Calculated properties

With GGA-PBEsol, we obtain for Ti4TaWAl6 (C2/m) a volume of 16 Å³ per atom.
With DFT-LDA, we obtain for titanium chromium selenide (TiCrSe2) (P-31m, #162) a density of states within about 0.4 eV of the Fermi level of 0.840 states/eV per atom, a spin polarisation near the Fermi level of 7.21 % and a largest spin moment on one atom of 1.985 μB.
With SOGGA, we obtain for Hg2GeSiAs4 (I-4, #82) (under uniaxial strain of +1% in the [001] direction) (remark: without LO-TO splitting) a highest zone-center phonon frequency of 367 cm⁻¹.
Calculations on FeC4O4 (Ibam, #72) with rVV10 yield a volume of 14 Å³ per atom.
With r²SCAN, we obtain for HfNbAsP (P63mc) a density of states within about 0.2 eV of the Fermi level of 0.414 states/eV per atom.
With GGA-PBEsol, we obtain for gallium aluminum arsenide (GaAl6As7) (I-4m2, #119) an elastic constant C13 of 53.66 GPa, an elastic constant C33 of 107.6 GPa, an elastic constant C44 of 51.71 GPa, a Poisson's ratio (Hill average) of 0.265, a Vickers hardness (empirical estimate) of 6.052 GPa and a longitudinal speed of sound in a polycrystal of 5.646 km/s.
Calculations on ordered W0.5Mo0.5Ru (I4/mmm, #139) with GGA-PBEsol yield a resistivity at 300 K of 13 μΩ cm.
With GFN1-xTB (tight binding), we obtain for In3P2As (P-3m1, #164) an elastic constant C44 of 92.42 GPa, a Poisson's ratio (Hill average) of 0.302, a longitudinal speed of sound in a polycrystal of 4.801 km/s, a transverse speed of sound in a polycrystal of 2.554 km/s and an elastic Debye temperature of 314.3 K.
With GAM, we obtain for CsKS (P42/mmc) an elastic constant C13 of 8.66 GPa, an elastic constant C33 of 28.58 GPa, an elastic constant C44 of 2.24 GPa, a Poisson's ratio (Hill average) of 0.360, a longitudinal speed of sound in a polycrystal of 2.825 km/s and a transverse speed of sound in a polycrystal of 1.322 km/s.
Calculations on Ga2SnGeSe2 (Cm) with DFT-LDA (remark: doubtful: it includes the strain energy of another functional's geometry) yield an energy of mixing from GaGeSe and GaSnSe in the R-3m structure of -1.078 meV/atom.
With r²SCAN, we obtain for Ga2ZnGeN4 (I-4, #82) (remark: without LO-TO splitting) a highest zone-center phonon frequency of 719 cm⁻¹.
Calculations on LiTiNO (P-6m2, #187) with rMS-RPBEl yield a formation energy of -1.8 eV per atom.
Calculations on MgIn2SiO6 (R-3, #148) with r²SCAN yield a lowest optical phonon at the zone centre (negative if imaginary) of 104.2 cm⁻¹, a mean electronic relative permittivity of 3.964, a long-wavelength refractive index (mean over directions) of 1.991 and a birefringence (extraordinary less ordinary index) of -0.057.
With r²SCAN, we obtain for hexagonal FeGe (P6/mmm) a net magnetic moment of 1.1 μB per atom. In the lab, FeGe (B20, P213) shows a saturation moment per atom of 0.5 μB (bulk, field-saturated helimagnet).
Calculations on the Zr-Au-Al compound ZrAuAl (F-43m, #216) with rev-vdW-DF2 yield a formation energy of -0.6 eV per atom.
Calculations on NiAuBi2 (P-3m1) with OFR2 yield a volume of 22 Å³ per atom.